* alpha-Al2O3, vacancy–vacancy defect pair (V_{O}–V_{Al}), charge -1, atom: O with 3 Al at 1.74 to 1.84 Å, 2.0 Å from the defect: DFT (r2SCAN) ground-state Bader charge of O -1.64 e, Bader charge difference Δq of O (defective minus pristine crystal) 0.03 e
* oxygen vacancy (V_O) in amorphous indium zinc oxide with In:Zn = 1:2, sample #7 (156 atoms), Fermi level at the CBM, relative to ½O2: HISS (remark: a learned potential made the glass; not checked against measurements; the highest saddle's energy is only estimated) ΔEf(min) + ΔEm(long-range) for charge state +2 3.56 eV
* zinc-blende AlP [F-43m, no. 216], interstitial molybdenum: DFT (r2SCAN) (remark: the spin is unsure; a lower state may be missing) N_unpaired (q = +3) 3, N_unpaired (q = +2) 2, N_unpaired (q = +1) 1, N_unpaired (q = 0) 0.0, local magnetic moment on the Mo atom in charge state +3, within its PAW sphere 2.06 μ_B, local magnetic moment on the Mo atom in charge state +2, within its PAW sphere 1.37 μ_B
* SiO2 (amorphous, 4.1 surface OH per nm²), Si atom (in a molecule with no bond to the surface; bonded to 3 Cl and Si; one of 2 alike) of intact adsorbed Si2Cl6, coverage = 0.69/nm2: r²SCAN ΔSCF on r²SCAN+rVV10 geometries (remark: not checked against measurements; one small patch, and a learned potential made the glass; the surface is metastable, as it has a lower form) Si 2p3/2 binding energy shift relative to Si bonded to 3 Cl and Si in gas-phase Si2Cl6 -0.55 eV, ΔBE_initial-state(Si 2p3/2) vs. Si bonded to 3 Cl and Si in Si2Cl6(g) 0.10 eV, Si 2p3/2 final-state shift vs. Si with 3 Cl and one Si as nearest neighbors in Si2Cl6 vapor -0.65 eV
* a-InGaZnO4, Ga atom (bonded to 4 O; 3.15 Å from the defect) at an O vacancy (charge +2; the missing O was bonded to 1 Ga and 2 Zn; nearest metals Zn at 2.2 Å, Ga at 2.5 Å, Zn at 2.8 Å, Ga at 3.1 Å and Ga at 3.5 Å): DFT (r2SCAN) (remark: not checked against measurements; a learned potential made the glass; without the cell's charged background, about 0.2 eV higher per unit of positive charge; with the core hole its sign may differ) initial-state Ga 1s core-level shift (CLS) from the mean Ga binding energy in the defect-free film -0.01 eV, ΔEB(Ga 1s, initial state) with respect to the same site in the defect-free cell -0.26 eV
* Mo(110) slab with a p(2×1) array of O adatoms in threefold-coordinated hollows (½ monolayer), surface Mo atom (bonded to 2 O and 10 Mo, and to Br of the adsorbate; 1.2 Å below the adsorbate-free surface's top heavy atom; one of 2 alike) beside intact adsorbed HfBr4, coverage = 0.89/nm2: RPBE ΔSCF on r²SCAN+rVV10 geometries (remark: its lab check passed, but had no case like this; partly dissociated, with a bond stretched by over 18%) Fermi-referenced Mo 3d5/2 XPS binding energy calibrated to a single measured peak 228.23 eV, binding energy offset of the molybdenum 3d5/2 photoemission peak from the substrate's own peak 0.33 eV
* the gas-phase reaction AlBrI2 → AlBrI + I: a collision-limit estimate on r²SCAN-D4//PBE0-D3(BJ) with Lindemann falloff (remark: not checked against measurements) common logarithm of an upper bound to k in s⁻¹ at 300 °C, N2 bath gas at 100 Pa -15.1
* BCl3-adsorbed hydroxylated bixbyite In2O3 (111) surface, 3.4 bridging OH groups/nm², undissociated, 0.56 molecules/nm²: r²SCAN+rVV10 (remark: not checked against measurements) adsorption energy E_ads (negative = exothermic) -2.49 eV
* gaseous AuMe(CNMe), CNMe: methyl isocyanide: PBE0-D3(BJ) dipole moment μ 7.15 D, E(HOMO) -6.53 eV, theoretical H-L gap 5.80 eV, zero-point vibrational energy (ZPVE) 218.2 kJ mol⁻¹, S° at T = 298 K 363 J/(mol K), harmonic vibrational frequency of the most intense IR band 2320 cm^-1
* gaseous CuS, name: copper monosulfide: B2GP-PLYP-D3(BJ)//ωB97X-D3(BJ) (remark: not checked against measurements) ionization energy without geometry relaxation 8.54 eV, adiabatic IP 8.55 eV, vertical EA 2.02 eV, adiabatic electron affinity (AEA) 2.04 eV, anion vertical detachment energy 2.03 eV
* amorphous In-Ga oxide (In:Ga = 1:5), O atom (neighbours Ga at 1.85 Å (which has 2 O), Ga at 1.88 Å (5 O), Ga at 1.93 Å (5 O); 3.0 Å from the defect) at an O vacancy holding one H (charge 0; as H on metal; the missing O was bonded to 3 Ga; nearest metals Ga at 1.8 Å, Ga at 2.1 Å, Ga at 2.3 Å, Ga at 3.2 Å and Ga at 3.3 Å): DFT (r2SCAN) (remark: not checked against measurements; a learned potential made the glass; it may ionize in a larger cell; this form is never the stable one in HSE06) ¹⁷O Fermi contact term -71.0 MHz, ¹⁷O hyperfine coupling Axx (smallest-magnitude principal value) -60.3 MHz, intermediate-magnitude principal value of the ¹⁷O hyperfine tensor -60.8 MHz, largest-magnitude principal value of the ¹⁷O hyperfine tensor -91.9 MHz
* Ge(100)-2×1 with the dangling bond of every dimer atom saturated by one H, etch step (*Ge)2(*GeH)GeF + HF(g) + NH3(g) → (*Ge)(*GeH)GeF2 + *GeH + NH3(g) (HF breaking the Ge-Ge back bond, with NH3 as the proton's relay), 1.28 nm² surface cell: HSE06-D3(BJ)//r²SCAN+rVV10 with a ωB97M-V cluster correction (remark: not checked against measurements) pre-reaction coadsorption energy of the two molecules (negative values indicate binding) -1.08 eV, energy of reaction for infinitely separated reactants and products 0.08 eV, energy change on forming the adsorbed products from the separated reactants -0.27 eV, desorption energy E_des of the volatile product 0.35 eV
* gaseous V(O)H2, name: dihydridooxovanadium: ωB97X-D3(BJ) E_ZPE 0.400 eV
* a-GaZnO (Ga:Zn = 1:5), Zn atom (bonded to 4 O; 2.50 Å from the defect) at interstitial H (charge -1; as a hydroxyl; nearest metals Ga at 2.4 Å, Zn at 2.5 Å, Zn at 2.5 Å, Zn at 2.6 Å and Zn at 3.0 Å): HSE06 on r²SCAN geometries (remark: such values missed their lab check; a learned potential made the glass; it may ionize in a larger cell; metals trap two of the electrons, and in HSE06 such forms are almost never as stable as charge +1; includes a lasting rearrangement of the glass) ⁶⁷Zn quadrupole coupling constant (C_Q) -15.8 MHz
* cubic Y2O3, copper-on-yttrium substitution, energetically preferred configuration in each charge state: DFT (r2SCAN) (remark: not checked against measurements) relaxation volume at charge -2, Fermi level at the top of the valence band 4.9 Å³, relaxation volume for q = -2, EF at the CBM -3.8 Å³, lowest (most negative or least positive) strain derivative of the formation energy among defect orientations, (001) biaxial tension, charge state -2, Fermi level at the valence band maximum -66 meV/%, (dE_f/dε_∥)_max over orientations, (001) biaxial strain, tension positive, q = -2, EF = E_VBM -21 meV/%, rate of change of the formation energy with uniaxial-stress tensile strain along [110], q = -2, Fermi energy at the valence band edge, lowest value over orientations -44 meV/%, upper limit over orientations of the formation energy vs. tensile strain slope, uniaxial stress along [110], charge -2, Fermi energy at the valence band edge 17 meV/%
* fluorinated monoclinic HfO2(-111) with a surface F density of 18.3 × 10¹⁴ cm⁻², surface F atom (bonded to Hf; 0.5 Å below the adsorbate-free surface's top heavy atom) beside reacted AlMe3 (split into CH3Al (on F) and C2H6 (with no bond to the surface)), coverage = 0.76/nm2: HSE06 ΔSCF on r²SCAN+rVV10 geometries (remark: its lab check passed, but had no case like this; the surface is metastable, as it has a lower form; other products may be lower) F 1s core-level binding energy (CLBE, from the surface's pre-adsorption vacuum level, aligned to one measured peak) 691.27 eV
* HCO adsorbed on Ru(0001) precovered with 9.8 CO per nm², 1.02 nm² cell: RPBE//rev-vdW-DF2 (remark: the same calculation in rev-vdW-DF2 missed its lab check on clean surfaces; an adsorbed state may be short-lived) adsorption energy relative to that on the clean surface (positive = destabilized) 0.52 eV
* H3O⁺-assisted hydrolysis of SiF3–CH3 (a cluster mimicking low-k organosilica) at the Si–C bond in water, 3 additional explicit water molecules, 1 M etchant, associative mechanism: ωB97M-V/SMD//B3LYP-D4 (remark: this method missed its lab check; probably too high, as the hydronium must stay beside the bond) electronic energy of the third intermediate (an adduct) with respect to the isolated reactants -3.7 kJ mol⁻¹, electronic energy of the fourth transition state relative to the separated reactants (Si-O forms, Si-C breaks and 3 H transfers) 122.1 kJ/mol, electronic energy change from the isolated reactants to the product complex -77.1 kJ mol⁻¹
* one Ni atom on free-standing monolayer 1T-ZrS2 with one S vacancy in the upper face: r²SCAN+rVV10 (remark: not checked against measurements) Eb(top→bottom) through the sheet, referenced to the landing site 1.48 eV, out-of-plane diffusion barrier across the sheet from the bottom side, from the landing site 2.09 eV
* a free-standing (001) film of 6 cation layers cut from antipolar orthorhombic (Pbca) Hf0.5Zr0.5O2, indexed on a 10.0 × 5.2 × 5.1 Å cell, Hf and Zr in alternate planes, with 2 H2O taken up on each face per 53 Å² cell: one-shot HSE06 on r²SCAN+rVV10 orbitals and geometries (remark: this method missed its lab check; sensitive to the arrangement of H; the k-mesh can miss a band edge) ionisation energy from the bulk band edge (mean of both faces) 7.24 eV
* amorphous Si3N4 with 4.3 NH2 and 4.3 NH per nm², Cl atom (bonded to Cl, and to N of the surface) of intact adsorbed Cl2, coverage 0.86 per nm²: r²SCAN on r²SCAN+rVV10 geometries (remark: one small patch, and a learned potential made the glass; the surface is metastable, as it has a lower form; less sure, as electrons probably drifted into a level that the hole pulls down) Q_Bader of Cl (final state, incl. core-hole charge) 0.31 e, adsorbate's uptake of Bader electrons in response to core ionisation (overstates the charge transfer) 0.48
* tetragonal (P42/nmc) HfO2 doped with 37.5 at.% Ce (cation basis), 0 GPa, Hf20Ce12O64 quasirandom supercell, single configuration: DFT (r2SCAN) (remark: not checked against measurements; the tetragonal cell is distorted, and is tetragonal only on average) mean electronic dielectric constant 5.58
* gaseous Si(OMe)(OEt), name: ethoxo(methoxo)silicon: ωB97M-V//ωB97X-D3(BJ) (remark: not checked against measurements) ionization energy without geometry relaxation 9.16 eV, adiabatic IP 8.48 eV
* diamond cubic Si [Fd-3m, no. 227], vacancy–arsenic defect pair (V_{Si}–As_{Si}), charge +1, atom: Si with 3 Si at 2.34 to 2.36 Å and 1 As at 2.41 Å, 2.4 Å from the defect: r²SCAN ΔSCF (remark: such values missed their lab check; one k-point can split like atoms by about 0.3 eV; the frozen core may make Si's shifts 10 to 20% too large) Si 2p core-level binding energy shift from the defect-free crystal 0.40 eV, initial-state contribution to the Si 2p core-level shift relative to the perfect crystal 0.44 eV, final-state contribution to the Si 2p core-level shift relative to the perfect crystal -0.04 eV
* La3Sn5 [Cmcm, no. 63], relaxed using the r2SCAN functional, b the shortest axis and c the longest: LAK + Boltzmann transport with a constant relaxation time (remark: the same calculation in r2SCAN missed its lab check on Hall coefficients for a constant mean free path) initial slope dρ_H/dB of the ordinary Hall resistivity for B ∥ a at 295 K (negative if electron-like) -6.39 ×10⁻¹⁰ m³/C, weak-field ordinary Hall coefficient at 295 K with the magnetic field along the b axis -13.6 ×10⁻¹⁰ m³/C, low-field ordinary Hall coefficient RH at 295 K for B ∥ c -5.39 ×10⁻¹⁰ m³/C, low-field ordinary Hall constant at 295 K, averaged over field directions (positive if hole-like) -8.46 ×10⁻¹⁰ m³/C
* Si3Ge:B (P-4m2, 12.5% of Ge sites, [B] = 1.5×10²¹ cm⁻³), ordered alloy, periodically repeated neutral dopants, lattice constants fixed at the undoped r2SCAN values, no SOC: HSE06 on r²SCAN geometries (remark: not checked against measurements) VBM position above EF in the charged, jellium-compensated undoped cell with the same hole count 0.434 eV
* gas-phase dissociative electron attachment e⁻ + Ge(O)Me → GeO⁻ + CH3: B2GP-PLYP-D3(BJ)//ωB97X-D3(BJ) (remark: not checked against measurements) thermodynamic energy threshold E_thr at 0 K 0.23 eV
* substitutional N on the O site in amorphous Ga-Zn-O (Ga:Zn = 2:1), charge +1, as N bonded to an O, with O bonded to Ga at 1.91 Å, Zn at 2.16 Å, and N bonded to Ga at 1.92 Å, Ga at 1.93 Å, Zn at 1.99 Å: DFT (r2SCAN) (remark: a learned potential made the glass) O–N bond length 1.524 Å, ω_max of the defect (harmonic, host fixed) 800 cm^-1, net Bader charge of that oxygen atom -0.87 e, net Bader charge of that nitrogen atom -0.94 e
* gas-phase reaction Sn(GeH3)Cl3 → SnCl3 + GeH3: a collision-limit estimate on ωB97M-V//PBE0-D3(BJ) (remark: not checked against measurements) upper-limit estimate of log10(k∞ / s⁻¹) at T = 200 °C -9.5, upper-limit estimate of log10(k∞ / s⁻¹) at T = 300 °C -4.6, upper-limit estimate of log10(k∞ / s⁻¹) at T = 400 °C -1.2
* gaseous RuBr2(CO), name: dibromo(carbonyl)ruthenium: r²SCAN-D4//ωB97X-D3(BJ) (remark: the singlet is spin-contaminated, so the true gap may differ much) triplet-to-singlet electronic energy change 0.15 eV
* Nb [Im-3m, no. 229], substitutional Si on the Nb site at the 1/2⟨111⟩ edge dislocation, Burgers vector b = 1/2⟨111⟩, ξ = ⟨112⟩, glide on (110), linear defect density of 1 per 8.0 Å: r²SCAN on PBEsol geometries (remark: this method missed its lab check in other metals) dislocation binding energy Eb (Eb > 0 means attraction) 0.75 eV
* magnesium at the Σ5 (310)[001] symmetric tilt grain boundary in fcc copper, Γ = 1/0.81 atoms/nm²: DFT (r2SCAN) (remark: not checked against measurements) free surface segregation energy E_seg (bulk Cu substitutional reference, most stable site on either fracture surface, exothermic negative) -0.92 eV